With DFT (r2SCAN), we obtain for a Zn atom (bonded to 4 O; 3.25 Å from the defect) at interstitial H (charge +1; as a hydroxyl; nearest metals In at 2.5 Å, Zn at 2.6 Å, In at 2.6 Å, Zn at 2.7 Å and Zn at 2.8 Å) in amorphous phase of In-Ga-Zn-O with 2:1:3 cation stoichiometry (remark: such values missed their lab check; a learned potential made the glass) a ⁶⁷Zn quadrupolar coupling constant C_Q of -21.4 MHz and an EFG tensor asymmetry of 0.56.

With r2SCAN on HSE06 geometries, we obtain for a pair made of a lattice vacancy and Li in an interstitial position in elemental silicon (charge +1, spin 1, about C3v symmetry, nucleus: Si with 4 Si at 2.35 to 2.36 Å, 5.78 Å from the atom with the most spin, mean of 6 alike) (remark: the isotropic part lacks core polarization) a ²⁹Si Fermi contact term of -4.10 MHz and a ²⁹Si dipolar hyperfine coupling T (A∥ = a_iso + 2T) of -1.12 MHz.

With LAK on r2SCAN geometries, we obtain for an In atom (neighbours O at 2.06, 2.08, 2.12, 2.22, 2.41 and 2.44 Å; nearest metal Zn at 2.99 Å; 5.47 Å from the defect) at an O vacancy holding one H (charge 0; as H on metal; the missing O was bonded to 1 In, 1 Ga and 1 Zn; nearest metals Ga at 1.3 Å, Zn at 2.2 Å, In at 2.3 Å, In at 3.1 Å and Ga at 3.5 Å) in amorphous InGaZnO₄ generated with a cooling rate of 270 K/ps (remark: a learned potential made the glass; it may ionize in a larger cell; this form is never the stable one in HSE06) a l = 0 component of the spin population in the atom's PAW augmentation sphere of 0.002 electrons, an atomic p spin population (PAW sphere) of 0.000 electrons and a d contribution to the atomic spin moment inside the PAW sphere of 0.000 electrons.

With PBEsol ΔSCF on r2SCAN+rVV10 geometries, we obtain for a Si atom (bonded to O and 3 C) of intact adsorbed SiMe3(OMe) on clean monoclinic HfO₂(1̄11) slab (coverage 0.76 × 10¹⁴ cm⁻²) (remark: its lab check passed, but had no case like this) a BE(Si 2p3/2) relative to E_vac of the surface prior to adsorption (single-line experimental calibration) of 106.74 eV.

Calculations on a free-standing (110)-cut membrane of rutile-structured SnO₂ (P42/mnm) comprising 2 cationic layers (adsorbate-free) with r2SCAN+rVV10 (remark: not checked against measurements) yield a surface energy σ (mean of both faces) of 1.4 J m⁻², an energy with the rutile-structured bulk (P42/mnm) taken as zero of 931.5 meV per cation and a vacuum-level difference ΔE_vac between the two sides (absolute value) of 0.00 eV.

With rev-vdW-DF2, we obtain for CH3C(O)O adsorbed on Rh(100) (remark: this method missed its lab check) a formation energy (gas-phase references: CH₄, H₂O, H₂) of 1.31 eV.

Calculations on a C atom (bonded to 3 H and Ga; one of 2 alike) of intact adsorbed GaMe2(OiPr) on α-cristobalite SiO2(101) with 4.9 single silanols per nm² (coverage 0.61 per nm²) with PBEsol ΔSCF on r2SCAN+rVV10 geometries (remark: not checked against measurements) yield a core-level C 1s binding-energy shift (relative to C bonded to 3 H and Ga in gaseous GaMe2(OiPr), a mean over 2 such atoms) of -0.67 eV.

Calculations on a pair made of substitutional Li on the Ga site and substitutional Mg on the Ga site in gallium mononitride (net magnetization 2 μB (q = -1), 1 μB (q = -2)) with HSE06 + one-dimensional multiphonon theory (remark: the pair isn't bound at some charges; from an extrapolated curve; near or past the s-wave limit, so it only shows fast capture; such values missed their lab check badly, and real capture can be far faster) yield a direct nonradiative multiphonon hole capture cross section at T = 300 K, initial charge state -2 of 1.8e-13 cm², a direct nonradiative multiphonon hole capture cross section at T = 150 K, initial charge state -2 of 2.5e-13 cm², a direct nonradiative multiphonon hole capture cross section at T = 450 K, initial charge state -2 of 1.7e-13 cm², a C_p (300 K, direct multiphonon capture, defect charge q = -2 before capture) of 1.8e-06 cm³/s and an activation energy of the hole capture cross section near 300 K for charge state -2 of -0.01 eV.

With hybrid DFT (HSE06), we obtain for silicon substituted for carbon near the interface of SiO₂ with the (11̄00) face of 4H-SiC (4H-SiC region, 5.6 Å from interface no. 2, 4 Si in the site's first coordination shell) (remark: one site in one model; this method missed its lab check) an E(+1/0) − E_V in terms of the 4H-SiC valence band edge of 0.34 eV, a depth of the +1/0 charge transition level below the conduction band edge of 4H-SiC of 2.79 eV, a thermodynamic transition level ε(+1/0) relative to the valence band maximum of amorphous SiO₂ of 2.83 eV and an E_C − E_t (+1/0, a-SiO₂) of 4.64 eV.

Calculations on those unreacted Si-H bonds that were held in place (14 per cell) around the step Cl* + H* → HCl(g) (with both atoms from the first of two neighbouring top atoms that aren't dimerised (SiH-Cl and SiH-H); each site atom also has an outer H) on otherwise H-covered Ge(001)-2×1 with a top layer of Si (2.6 nm² supercell) with finite-field PBEsol (remark: not checked against measurements; the product may have lower forms; each bond is taken as a local mode) yield a total IR intensity of their stretching modes after the reaction step (electric field normal to the surface) of 206 km/mol.

Calculations on substitutional Sb on the N site in aluminium nitride (net magnetization 0 μB (q = 0), 1 μB (q = -1)) with hybrid DFT (HSE06) (remark: from an extrapolated curve; such barriers missed their lab check, and real ones can be far lower) yield a classical barrier for electron capture at charge state 0 (configuration-coordinate diagram) of 0.29 eV and an electron capture barrier from Marcus theory (initial charge state 0) of 0.29 eV.

With DFT (r2SCAN), we obtain for the 11 O atoms (those within 4 Å of the defect) at interstitial H (charge -1; as H on metal; nearest metals Ga at 1.6 Å, Ga at 3.3 Å, Ga at 3.4 Å, Ga at 3.5 Å and Ga at 3.5 Å) in gallium zinc oxide (amorphous, 2 Ga per 1 Zn) (remark: not checked against measurements; a learned potential made the glass; usually not the lowest form at this charge; without the cell's charged background, about 0.2 eV higher per unit of positive charge) an average O 1s XPS binding-energy shift (initial-state approximation, referenced to the same atoms without the defect) of -0.16 eV.

Calculations on cubic BN (F-43m) doped with Be on 1.56% of the B sites (1.3×10²¹ cm⁻³) (periodically repeated neutral dopants, lattice constants fixed at the undoped r2SCAN values, no SOC) with HSE06 on r2SCAN geometries (remark: not checked against measurements) yield a change in VBM energy due to doping, with the host atom cores as reference of 0.151 eV, a band-unfolding weight of the VBM state of 94 %, a Be character of the VBM of 1.5 %, a doping-induced conduction band edge shift (aligned at the host cores) of 0.058 eV, a conduction-band-edge spectral weight after doping of 100 % and a beryllium character of the conduction band edge of 0.7 %.

Calculations on initially clean Ru(0001) after adsorption of 7.9 I atoms per nm² (surface unit cell of 0.76 nm²) with RPBE//r2SCAN+rVV10 (remark: r2SCAN+rVV10 missed its lab check on level shifts) yield a work function of 4.15 eV and a change in work function from the unmodified surface of -0.65 eV.

Calculations on a suspended (101)-oriented film, 1.19 nm in thickness, of moly disilicide in I4/mmm, no. 139 (12-atomic-layer slab, Si-terminated on both sides, unrelaxed spacing of 0.99 Å to the subsurface Mo layer, ordered Cl adlayer of 7.4 atoms/nm² on the top surface) with RPBE on rescaled r2SCAN geometries (remark: this method missed its lab check on elements' work functions) yield a work function Φ averaged over both faces of 4.49 eV.

Calculations on gaseous Ir(CH3CH(CH3)O)Cl2 with ωB97M-V//ωB97X-D3(BJ) (remark: strong spin-orbit coupling is left out) yield a spin-splitting energy E(S = 1) − E(S = 0) of 16.6 kJ/mol.